DFT results

[DFT-r2SCAN] InSnBi (Pnma), +1.5% biaxial strain in the (010) plane: longest Bi bond length in the first coordination shell = 3.969 angstrom
[DFT-PBEsol] BaPb2Ag3O6 (C2/m): Debye characteristic temperature from elastic data = 259.2 K
[r²SCAN-L] CuVO3 (Im-3), -0.8% biaxial strain in the (111) plane: density of states within about 0.4 eV of the Fermi energy = 0.539 states/eV per atom
[DFT-PBEsol] BiWN3 (R3c): V/N = 12.8 Å^3/atom
[MEAM (force field)] CrCo3 (I4/mmm): V/N = 11.1 Å^3/atom
[DFT-PBEsol] AgPSe (Pnma), -0.8% biaxial strain in the (001) plane: density of states within about 0.4 eV of the Fermi energy = 0.152 states/eV per atom, total energy per atom referenced to zero strain = 0.644 meV per atom, mean in-plane stress σ∥ (positive = tensile) = -0.553 GPa
[MACE-MPA-0 (machine-learned potential)] Ca3AlNSb2 (Immm): V/N = 23.3 Å^3/atom
[PBEsol+SOC] CeAuOS (Cmme), +3.6% shear strain between [010] and [001]: density of states within about 0.2 eV of the Fermi energy = 1.710 states/eV per atom, highest spin moment of any atom = 0.657 μ_B, maximum on-site orbital magnetic moment (absolute value) = 0.711 μ_B
[MACE-MPA-0+D3(BJ) (machine-learned potential)] HfZr2Pt4Bi4 (Ama2): aggregate shear-wave velocity VS = 1.766 km/s, Debye characteristic temperature from elastic data = 203.7 K
[SevenNet-l3i5 (machine-learned potential)] Na2Cd2GeSn (P-6m2): shear modulus (VRH average) = 13.66 GPa, Young's modulus (Voigt–Reuss–Hill average) = 35.96 GPa, single-crystal elastic constant C11 = 70.29 GPa, single-crystal elastic constant C12 = 37.23 GPa, single-crystal elastic constant C13 = 18.52 GPa, single-crystal elastic constant C33 = 34.19 GPa
[DFT-r2SCAN] TaFe4Hg (F-43m), on the lattice of TaFe4Zn: mean nearest-neighbor separation = 2.513 angstrom, mean distance between the mercury site and the 16 closest atoms = 2.824 angstrom
[rVV10] CHN5Te3 (Cc): formation energy per atom = 0.50 eV per atom
[DFT-HSE06] Mn5HgS4Se2 (P3m1): magnetization M = 2.08 μ_B/atom
[GW (G0W0 from HSE06)] HfTiS3Se (Cm): calculated VBM–CBM gap = 1.21 eV
[DFT (LDA)] SnS2 (R-3m), -1.2% uniaxial strain along [1-100]: V/N = 22.3 Å^3/atom
[SCAN] SnZn2F6 (P-62m) (remark: doubtful): hole conductivity effective mass (directional harmonic mean) = 2.343 m0
[DFT-PBEsol] HfSc2Cu (P4/mmm): V/N = 19.3 Å^3/atom
[DFT-PBEsol] RuPd3Ni2Si3 (Amm2): Debye characteristic temperature from elastic data = 375.9 K
[DFT-HSE06] NiGaO3 (P63/mmc): calculated VBM–CBM gap = 0.00 eV
[DFT-HSE06] Ba4Bi2O (I4mm): unit-cell parameter a = 5.274 angstrom, lattice parameter c = 18.93 angstrom, calculated density = 6.203 g/cm^3, mean nearest-neighbor separation = 3.045 angstrom
[DFT-HSE06] FeIr2Ga3 (P4/mmm): lowest zone-center optical phonon frequency (negative if imaginary) = 67.18 cm-1
[vdW-DF] LaRuC2 (Cmcm) (remark: doubtful: it includes the strain energy of another functional's geometry): formation energy per atom = -0.28 eV per atom
[HSE06@PBE] Rb4MoS4 (P-43m): calculated VBM–CBM gap = 1.44 eV
[r²SCAN+rVV10] BaAl2Ga2O7 (P6_3/m), at 4.5 GPa: electron effective mass = 0.40 m0